First-principles data

amorphous HfO2 with 6.7 OH per nm², reaction Hf(NMe2)4 → HfC8H24N4(H)* (in which the surface's O-H bond parts, with what it took from the surface in brackets; Hf(NMe2)4 = tetrakis(dimethylamido)hafnium) at a full inhibitor layer of FC6H4NH2 (bound by FC6H4NH2 + OH* → C6H5NF* + H2O; 3.3 per nm²), less one molecule per cell,, 1.19 nm² cell, gas at 10 Pa; transition-state theory on rev-vdW-DF2//r2SCAN+rVV10 (remark: not checked against measurements; from a constrained structure, not a true saddle; one patch of a glass that a learned potential made; with estimated vibrations); log10 of the rate constant of the reaction from the adsorbed state in s⁻¹ (250 °C): 10.4
OH-terminated amorphous SiO2 (4.1 OH nm⁻²), reaction O-[C3H9Si]* + GaCl3 → O-GaCl2* + [C3H9Si]Cl at a full inhibitor layer of (dimethylamino)trimethylsilane (bound by SiMe3(NMe2) + H* → SiC3H9* + C2H7N; 2.8 per nm²), less one molecule per cell,, 1.45 nm² surface unit cell, gas-phase pressure of 10 Pa; transition-state theory on rev-vdW-DF2//r2SCAN+rVV10 (remark: not checked against measurements; one patch of a glass that a learned potential made; the slab has a lower form; with estimated vibrations); log10 of the net rate per site in s⁻¹, ignoring competing reactions (150 °C): -9.1; log10 of the net rate per site in s⁻¹, ignoring competing reactions (250 °C): -7.5; log10 of the net rate per site in s⁻¹, ignoring competing reactions (350 °C): -6.4
clean Ru(0001), reaction Ru(tmm)(CO)3 → C7H5O3Ru* + H* (by C-H scission; Ru(tmm)(CO)3 = tricarbonyl(trimethylenemethane)ruthenium) at a full inhibitor layer of butyl(dimethylamino)dimethylsilane (bound by SiMe2(nBu)(NMe2) → SiC8H20N* + ½ H2; 1.9 per nm²), 1.57 nm² supercell; r2SCAN+rVV10 (remark: not checked against measurements; no path to this product was searched; the inhibitors move aside, over an unknown barrier); reaction energy (from the separated reactants to the adsorbed products): -3.49 eV
Mo(110), with half a layer of O in threefold hollows (2×1), reaction [C6H5N]H* + Hf(NMe2)4 → [C6H5N]Hf(NMe2)3* + HNMe2 (Hf(NMe2)4 = tetrakis(dimethylamido)hafnium) at a full inhibitor layer of aniline (bound by aniline → C6H6N* + ½ H2; 3.9 per nm²), less one molecule per cell,, 1.82 nm² cell; optB88-vdW//r2SCAN+rVV10 (remark: not checked against measurements; from a constrained structure, not a true saddle); transition-state energy (relative to the separated reactants): 0.63 eV; activation barrier (from the adsorbed state): 1.75 eV
bare Pt(111), bis(acetylacetonato)dioxomolybdenum adsorbed, 1.67 nm² cell, gas at 10 Pa; transition-state theory on rev-vdW-DF2//r2SCAN+rVV10 (remark: this method missed its lab check on desorption; its electronic state is in doubt); log10 of the equilibrium fractional coverage by the intact molecule, ignoring reactions (250 °C): -2.5
amorphous MoO3 with 4.1 OH/nm² (model of the native oxide on Mo), MoCl5 adsorbed on a full inhibitor layer of acetic acid (bound by AcOH + OH* → C2H3O2* + H2O; 4.1 per nm²), 1.46 nm² surface unit cell, gas-phase pressure of 10 Pa; transition-state theory on optB88-vdW//r2SCAN+rVV10 (remark: not checked against measurements; a structure isn't fully relaxed; one patch of a glass that a learned potential made; the reference layer relaxed to a lower form; with estimated vibrations); log10 of the equilibrium fractional coverage by the intact molecule, ignoring reactions (400 °C): -5.4
clean Cu(111) vs. amorphous Al2O3 with 7.2 OH/nm², initial uptake of bis(cyclopentadienyl)dimethylhafnium with no inhibitor, precursor supplied at 10 Pa; transition-state theory on rev-vdW-DF2//r2SCAN+rVV10 (no better than guessing on published processes) (remark: this method missed its lab check on sticking probabilities; first steps on ideal surfaces, not a film's selectivity; one patch of a glass that a learned potential made; the limits are for a further step that takes 1 s or no time; the slab has a lower form; this approach missed its lab check on selectivity; uptake on Cu(111) may be too high); lower limit of log10 of the uptake rate on Cu(111) over that on Al2O3 (150 °C): -10.2; lower limit of log10 of the uptake rate on Cu(111) over that on Al2O3 (250 °C): -8.0; lower limit of log10 of the uptake rate on Cu(111) over that on Al2O3 (350 °C): -6.4; upper limit of log10 of the uptake rate on Cu(111) over that on Al2O3 (150 °C): -6.5; upper limit of log10 of the uptake rate on Cu(111) over that on Al2O3 (250 °C): -5.3
OH-terminated amorphous Al2O3 (7.2 OH nm⁻²), MoO2Cl2 adsorbed on a full inhibitor layer of acetic acid (bound by AcOH + OH* → C2H3O2* + H2O; 5.4 per nm²), 1.11 nm² supercell; r2SCAN+rVV10 (remark: not checked against measurements; one patch of a glass that a learned potential made; the reference layer relaxed to a lower form; the slab has a lower form); molecular adsorption energy (negative if bound): -0.94 eV
bare C54-TiSi2(001), reaction [C6H6N]* + MoCl5 → Cl* + [C6H6N]MoCl4 at a full inhibitor layer of aniline (bound by aniline → C6H6N* + H*; 4.5 per nm²), 1.57 nm² cell, gas at 10 Pa; transition-state theory on optB88-vdW//r2SCAN+rVV10 (remark: not checked against measurements; from a constrained structure, not a true saddle; the adsorbed precursor is ionized, so this holds only at about one per cell; the slab has a lower form; with estimated vibrations); log10 of the net rate per site in s⁻¹, ignoring competing reactions (250 °C): -13.8; log10 of the net rate per site in s⁻¹, ignoring competing reactions (400 °C): -11.3; log10 of the net rate per site in s⁻¹, ignoring competing reactions (550 °C): -9.6
bare W(110), Hf(NO3)4 adsorbed on a full inhibitor layer of butanethiol (bound by BuSH → C4H9S* + ½ H2; 6.1 per nm²), less one molecule per cell,, 1.48 nm² cell, gas at 10 Pa; transition-state theory on rev-vdW-DF2//r2SCAN+rVV10 (remark: not checked against measurements; the adsorbed precursor is ionized, so this holds only at about one per cell; the reference layer relaxed to a lower form; with estimated vibrations); log10 of the equilibrium fractional coverage by the intact molecule, ignoring reactions (250 °C): -5.1
Si(110) surface with each topmost Si atom capped by one hydrogen atom, reaction Si-H* + MoO2Cl2 → Si-(MoO2Cl2·H)*, 1.25 nm² supercell; r2SCAN+rVV10; zero-point correction to the transition-state energy (relative to the separated reactants): 0.01 eV
TiN (100), bare, reaction Ru(tmm)(CO)3 → Ru(tmm)(CO)2* + CO* (Ru(tmm)(CO)3 = tricarbonyl(trimethylenemethane)ruthenium) at a full inhibitor layer of acetone (bound by acetone → C3H5O* + ½ H2; 3.4 per nm²), 1.78 nm² supercell; optB88-vdW//r2SCAN+rVV10 (remark: not checked against measurements; its electronic state is in doubt; other bonds change too); reaction energy (from the separated reactants to the adsorbed products): 0.33 eV
bare Cu(110), reaction Ru(tmm)(CO)3 → Ru(tmm)(CO)2* + CO* (Ru(tmm)(CO)3 = tricarbonyl(trimethylenemethane)ruthenium) at a full inhibitor layer of aniline (bound by aniline → C6H6N* + ½ H2; 3.7 per nm²), less one molecule per cell,, 1.08 nm² cell; rev-vdW-DF2//r2SCAN+rVV10 (remark: not checked against measurements; the inhibitors move aside, over an unknown barrier; the top may be a constrained point on the way into the layer); transition-state energy (relative to the separated reactants): 0.42 eV; activation barrier (from the adsorbed state): 0.97 eV; shift of the transition-state energy by the inhibitor (inhibited less uninhibited surface, each at its best site): 1.65 eV
(0001) surface of wurtzite CoO bearing 5.7 bridging OH groups per square nanometre, representing cobalt native oxide, reaction O-H* + Hf(NMe2)4 → O-Hf(NMe2)3* + HNMe2 (Hf(NMe2)4 = tetrakis(dimethylamido)hafnium) at a full inhibitor layer of (dimethylamino)trimethylsilane (bound by SiMe3(NMe2) + H* → SiC3H9* + C2H7N; 2.8 per nm²), less one molecule per cell,, 1.40 nm² supercell; rev-vdW-DF2//r2SCAN+rVV10 (remark: not checked against measurements; this method nearly closes the oxide's gap); transition-state energy (relative to the separated reactants): -0.17 eV; activation barrier (from the adsorbed state): 0.02 eV; reaction energy (from the separated reactants to the adsorbed products): -1.01 eV; reaction energy (from the separated reactants to the separated products): -0.83 eV
amorphous Si3N4 with 4.3 NH2 and 4.3 NH per nm², carrying the product of N-H* + MoCp2H2 → N-MoH2(C5H5)* + CpH, reaction MoH2(C5H5)* + H2 → MoH3* + CpH, 1.16 nm² supercell; optB88-vdW//r2SCAN+rVV10 (remark: not checked against measurements; a lower path may exist; includes a rearrangement of the surface; its edge-sharing tetrahedra may be unusually reactive; one patch of a glass that a learned potential made; the slab has a lower form); activation barrier (from the adsorbed state): 0.59 eV
hydroxylated monoclinic ZrO2(-111), with 4.5 bridging OH per nm², carrying the product of O-H* + MoO2Br2 → O-MoO2Br* + HBr, reaction MoO2Br* + H2 → (MoO2Br·H2)* (with its H-H bond parted), 1.33 nm² surface unit cell, gas-phase pressure of 10 Pa; transition-state theory on r2SCAN+rVV10 (remark: not checked against measurements; a structure isn't fully relaxed; the product can fall back, so it assumes a further step that takes 1 s; with estimated vibrations); log10 of the net rate per site in s⁻¹, ignoring competing reactions (150 °C): -16.3; log10 of the net rate per site in s⁻¹, ignoring competing reactions (250 °C): -14.1; log10 of the net rate per site in s⁻¹, ignoring competing reactions (350 °C): -13.8; log10 of the net rate per site in s⁻¹, ignoring competing reactions (450 °C): -13.5